{"compound": "Cu8S7Se", "space_group": "P3m1, no. 156", "method": "SevenNet-l3i5 (machine-learned potential)", "G_VRH [GPa]": 18.08, "Hill-averaged Young's modulus [GPa]": 51.01, "C11 [GPa]": 118.0, "C12 [GPa]": 84.95, "C13 [GPa]": 78.51, "C33 [GPa]": 136.3}
{"compound": "ZrNbMo2", "space_group": "P2/m", "method": "PET-MAD-S 1.6 (machine-learned potential)", "G_VRH [GPa]": 52.35, "Hill-averaged Young's modulus [GPa]": 140.3, "ν (Hill average)": 0.340, "v_L (polycrystal) [km/s]": 4.948, "aggregate shear-wave velocity V_S [km/s]": 2.437, "Debye characteristic temperature from elastic data [K]": 312.5}
{"compound": "Ba3SeTe2", "space_group": "P-6m2, no. 187", "system": "fixed Pb3SeTe2 cell", "method": "PBEsol", "G_VRH [GPa]": 18.01, "Hill-averaged Young's modulus [GPa]": 50.21, "C11 [GPa]": 83.85, "C12 [GPa]": 75.55, "C13 [GPa]": 71.97}
{"compound": "In2AlP2As", "space_group": "P3m1, no. 156", "method": "MACE-MPA-0 (machine-learned potential)", "G_VRH [GPa]": 29.14, "Hill-averaged Young's modulus [GPa]": 77.05, "C11 [GPa]": 121.0, "C12 [GPa]": 53.59, "C13 [GPa]": 42.68, "C33 [GPa]": 129.4}
{"compound": "β-magnesium arsenide", "space_group": "P-3m1, no. 164", "method": "PBEsol+SOC", "G_VRH [GPa]": 25.94, "Hill-averaged Young's modulus [GPa]": 67.45, "C11 [GPa]": 100.9, "C12 [GPa]": 48.03, "C13 [GPa]": 29.43}
{"compound": "TaSi3C2Ge2", "space_group": "P3m1, no. 156", "method": "PET-MAD-S 1.6 (machine-learned potential)", "G_VRH [GPa]": 49.41, "Hill-averaged Young's modulus [GPa]": 133.1, "C11 [GPa]": 189.4, "C12 [GPa]": 87.41, "C13 [GPa]": 124.9, "C33 [GPa]": 307.4}
{"compound": "PrAuCd", "space_group": "P63/mmc, no. 194", "method": "PET-OMat-S (machine-learned potential)", "G_VRH [GPa]": 19.87, "Hill-averaged Young's modulus [GPa]": 53.78, "C11 [GPa]": 114.0, "C12 [GPa]": 75.86, "C13 [GPa]": 39.27, "C33 [GPa]": 62.25}
{"compound": "ZrVN2", "space_group": "P4/mmm", "method": "MACE-MPA-0 (machine-learned potential)", "G_VRH [GPa]": 100.7, "Hill-averaged Young's modulus [GPa]": 263.6, "C11 [GPa]": 364.8, "C12 [GPa]": 171.2, "C13 [GPa]": 144.3, "C33 [GPa]": 421.3}
{"compound": "IrCo2Ni", "space_group": "R-3m", "method": "PET-OMat-S (machine-learned potential)", "remark": "not the ground state", "G_VRH [GPa]": 115.5, "Hill-averaged Young's modulus [GPa]": 291.3, "C11 [GPa]": 408.5, "C12 [GPa]": 130.8, "C13 [GPa]": 94.73, "C33 [GPa]": 375.0}
{"compound": "2H-aluminum phosphide", "method": "WC", "G_VRH [GPa]": 44.09, "Hill-averaged Young's modulus [GPa]": 113.2, "C11 [GPa]": 152.5, "C12 [GPa]": 61.64, "C13 [GPa]": 46.33}
{"compound": "TiGe", "space_group": "F-43m, no. 216", "system": "fixed PbGe cell", "method": "SevenNet-l3i5 (machine-learned potential)", "G_VRH [GPa]": 10.50, "Hill-averaged Young's modulus [GPa]": 28.08, "C11 [GPa]": 42.71, "C12 [GPa]": 21.80, "C44 [GPa]": 10.53, "ν (Hill average)": 0.337}
{"compound": "wurtzite HgTe", "space_group": "P63mc", "method": "Stillinger-Weber (force field)", "G_VRH [GPa]": 14.44, "Hill-averaged Young's modulus [GPa]": 38.89, "C11 [GPa]": 62.66, "C12 [GPa]": 33.64, "C13 [GPa]": 30.60, "C33 [GPa]": 65.69, "experiment": "HgTe (F-43m): shear modulus = 14.6 GPa (290 K, Hill average from single-crystal stiffnesses), Young's modulus = 39.4 GPa (290 K, Hill average from single-crystal stiffnesses)"}
{"compound": "In4PN3", "space_group": "P-43m, no. 215", "method": "PBE+D3", "remark": "doubtful", "G_VRH [GPa]": 38.12, "Hill-averaged Young's modulus [GPa]": 101.1, "C11 [GPa]": 128.3, "C12 [GPa]": 80.50, "C44 [GPa]": 52.13, "ν (Hill average)": 0.325}
{"compound": "W2Ni", "space_group": "I4/mmm, no. 139", "method": "PET-OMat-S (machine-learned potential)", "G_VRH [GPa]": 57.70, "Hill-averaged Young's modulus [GPa]": 160.8, "C11 [GPa]": 287.1, "C12 [GPa]": 248.2, "C13 [GPa]": 202.9, "C33 [GPa]": 392.9}
{"compound": "Na2MnF6", "space_group": "Fm-3m, no. 225", "method": "MACE-MPA-0 (machine-learned potential)", "G_VRH [GPa]": 5.92, "Hill-averaged Young's modulus [GPa]": 16.35, "C11 [GPa]": 29.32, "C12 [GPa]": 19.60, "C44 [GPa]": 6.76, "ν (Hill average)": 0.381}
{"compound": "IrCuAl", "space_group": "P3m1, no. 156", "method": "PET-OMat-S (machine-learned potential)", "G_VRH [GPa]": 63.74, "Hill-averaged Young's modulus [GPa]": 169.8, "C11 [GPa]": 267.8, "C12 [GPa]": 116.0, "C13 [GPa]": 112.3, "C33 [GPa]": 304.4}
{"compound": "RhCo2Ni", "space_group": "P3m1, no. 156", "method": "MACE-MPA-0 (machine-learned potential)", "G_VRH [GPa]": 97.84, "Hill-averaged Young's modulus [GPa]": 254.5, "C11 [GPa]": 369.8, "C12 [GPa]": 161.3, "C13 [GPa]": 117.8, "C33 [GPa]": 381.4}
{"compound": "RhNiAl2", "space_group": "P4/mmm", "method": "MACE-MPA-0 (machine-learned potential)", "G_VRH [GPa]": 86.66, "Hill-averaged Young's modulus [GPa]": 224.4, "C11 [GPa]": 263.8, "C12 [GPa]": 142.8, "C13 [GPa]": 140.0, "C33 [GPa]": 265.0}
{"compound": "h-tungsten trioxide", "space_group": "P6/mmm, no. 191", "method": "revPBE", "G_VRH [GPa]": 111.3, "Hill-averaged Young's modulus [GPa]": 274.2, "ΔE relative to P4/ncc [meV per atom]": 30.71, "ν (Hill average)": 0.232, "v_L (polycrystal) [km/s]": 7.175}
{"compound": "In2GaSb3", "space_group": "Imm2, no. 44", "method": "PET-MAD-S 1.6 (machine-learned potential)", "G_VRH [GPa]": 23.43, "Hill-averaged Young's modulus [GPa]": 59.66, "ν (Hill average)": 0.273, "estimated Vickers hardness (empirical correlation) [GPa]": 3.538, "v_L (polycrystal) [km/s]": 3.662, "aggregate shear-wave velocity V_S [km/s]": 2.046}
{"compound": "In3GaN4", "space_group": "P-43m", "method": "PET-OMAD-S (machine-learned potential)", "G_VRH [GPa]": 60.15, "Hill-averaged Young's modulus [GPa]": 157.9, "C11 [GPa]": 188.2, "C12 [GPa]": 117.0, "C44 [GPa]": 85.50, "ν (Hill average)": 0.313}
{"compound": "Ge7C", "space_group": "R3, no. 146", "method": "SevenNet-l3i5 (machine-learned potential)", "G_VRH [GPa]": 14.49, "Hill-averaged Young's modulus [GPa]": 39.61, "C11 [GPa]": 72.91, "C12 [GPa]": 44.51, "C13 [GPa]": 37.55, "C33 [GPa]": 62.59}
{"compound": "Pb2GeSn", "space_group": "P-4m2, no. 115", "method": "MACE-MPA-0 (machine-learned potential)", "G_VRH [GPa]": 7.81, "Hill-averaged Young's modulus [GPa]": 21.51, "C11 [GPa]": 40.49, "C12 [GPa]": 20.17, "C13 [GPa]": 25.41, "C33 [GPa]": 37.66}
{"compound": "Mg2AuCu3", "space_group": "R-3m", "method": "SevenNet-l3i5 (machine-learned potential)", "G_VRH [GPa]": 29.26, "Hill-averaged Young's modulus [GPa]": 79.75, "C11 [GPa]": 141.0, "C12 [GPa]": 74.97, "C13 [GPa]": 75.61, "C33 [GPa]": 137.3}
{"compound": "InSc3N4", "space_group": "Cmmm, no. 65", "method": "PET-OMAD-S (machine-learned potential)", "G_VRH [GPa]": 127.1, "Hill-averaged Young's modulus [GPa]": 313.8, "ν (Hill average)": 0.235, "v_L (polycrystal) [km/s]": 8.148, "aggregate shear-wave velocity V_S [km/s]": 4.797, "Debye characteristic temperature from elastic data [K]": 701.4}
{"compound": "LaNi2GaSi", "space_group": "I4mm, no. 107", "method": "PET-OMat-S (machine-learned potential)", "G_VRH [GPa]": 26.18, "Hill-averaged Young's modulus [GPa]": 72.32, "C11 [GPa]": 158.2, "C12 [GPa]": 58.89, "C13 [GPa]": 90.28, "C33 [GPa]": 116.5}
{"compound": "SiGe", "space_group": "R-3m, no. 166", "method": "GFN1-xTB (tight binding)", "G_VRH [GPa]": 38.21, "Hill-averaged Young's modulus [GPa]": 98.29, "C11 [GPa]": 133.0, "C12 [GPa]": 50.56, "C13 [GPa]": 45.62, "C33 [GPa]": 139.3}
{"compound": "TiWMoAl", "space_group": "F-43m", "method": "SevenNet-l3i5 (machine-learned potential)", "G_VRH [GPa]": 43.11, "Hill-averaged Young's modulus [GPa]": 120.1, "C11 [GPa]": 218.9, "C12 [GPa]": 172.4, "C44 [GPa]": 65.12, "ν (Hill average)": 0.393}
{"compound": "CdCuO2", "space_group": "P-4m2, no. 115", "method": "SevenNet-l3i5 (machine-learned potential)", "G_VRH [GPa]": 27.15, "Hill-averaged Young's modulus [GPa]": 73.38, "C11 [GPa]": 212.4, "C12 [GPa]": 162.8, "C13 [GPa]": 53.04, "C33 [GPa]": 51.75}
{"compound": "Sn3Ge3Si2", "space_group": "P3m1", "method": "PBE", "remark": "doubtful", "G_VRH [GPa]": 27.42, "Hill-averaged Young's modulus [GPa]": 69.64, "C11 [GPa]": 92.56, "C12 [GPa]": 31.86, "C13 [GPa]": 22.85, "C33 [GPa]": 114.2}
{"compound": "CaF2-type platinum dialuminide", "system": "fixed PtGa2 cell", "method": "PET-OMat-S (machine-learned potential)", "G_VRH [GPa]": 25.00, "Hill-averaged Young's modulus [GPa]": 69.59, "C11 [GPa]": 129.4, "C12 [GPa]": 96.46, "C44 [GPa]": 33.06, "ν (Hill average)": 0.392}
{"compound": "AuNaTe4", "space_group": "P2/c, no. 13", "method": "PET-MAD-S 1.6 (machine-learned potential)", "remark": "doubtful: it relaxed to a cell whose proportions differ from the given one's by over 8%", "G_VRH [GPa]": 8.60, "Hill-averaged Young's modulus [GPa]": 22.14, "ν (Hill average)": 0.288, "v_L (polycrystal) [km/s]": 2.191, "aggregate shear-wave velocity V_S [km/s]": 1.196, "Debye characteristic temperature from elastic data [K]": 123.0}